Calculations on the (010) Nb₂V₂CN₃ surface [Cm] (4.6 Å thick) with revPBE (remark: doubtful: it includes the strain energy of another functional's geometry) yield a surface energy of 2.36 J/m2.
Calculations on the (112̄0) ordered Ge₀.₇₅Si₀.₂₅ surface [R3m] (7.9-Å-thick slab passivated with hydrogen) with PBE+D3 yield an ionization potential of 4.42 eV.
Calculations on the (110) half-Heusler TiCoSb surface [F4̄3m] (6.2 Å thick) with DFT-PBEsol (remark: doubtful: the gap is so narrow that the bands may be crossed or inverted) yield a calculated band gap of 0.06 eV.
With DFT (LDA), we obtain for Sb_Zn in InGaZnO₄ (indium gallium zinc oxide) [R3m] (site fraction 1/4) (remark: doubtful: it includes the strain energy of another functional's geometry) a ΔE_sub of 2.84 eV.
With r2SCAN+D3(BJ), we obtain for a two-dimensional (2D) nanosheet of Al₈Te₂Se₃S₃ [Cm] (number of layers: 2) (remark: doubtful) an electron affinity of 3.82 eV.
With revTPSS, we obtain for Ce_Si (site 2 of 2) in ordered Ge₀.₅Si₂.₅N₄ [I4̄] (site fraction 1/10) a calculated max. energy gap near E_F of 1.133 eV and a calculated highest occupied to lowest unoccupied eigenvalue gap of 1.133 eV.
Calculations on a thin (100)-oriented layer of RbGaF₄ (rubidium gallium fluoride) (around 7 Å in thickness, indices relative to the ordered structure's axes, outermost F exchanged for Cl) with HSE06@PBE yield an electron affinity of 2.39 eV.
Measurements on GaP (phase not stated) find a band gap of 2.34 eV (indirect, valence band top at zone centre to X). Calculations on GaP (gallium phosphide) [R3̄m] with DFT (LDA) yield a calculated band gap of 0.75 eV.